Simulation summary

With ωB97X-D3(BJ), we obtain for the gas-phase reaction HF + SiH3OSiOSiH3 → SiHF(OSiH3)2 (second reactant: a molecular model of a twofold Si, which is a silylene; surface modeled: silica) a Hirshfeld charge on the Si at the reaction site in the product of 0.57 e.

With ωB97X-D3(BJ), we obtain for the insertion reaction SiH$_2$Cl$_2$ + SiCl$_2$ → SiH$_2$ClSiCl$_3$ in the gas phase a Hirshfeld charge on the Si at the reaction site in the product of 0.25 e.

With ωB97X-D3(BJ), we obtain for the gas-phase reaction Si(CH3)3(OCH3) + cyclo[CH2SiH2CH2SiH2] → Si(CH3)3(CH2SiH2CH2SiH2OCH3) (second reactant: a molecular model of a carbosilane ring of two Si; surface modeled: a low-k organosilicate) a Hirshfeld charge on the Si at the reaction site in the product of 0.39 e.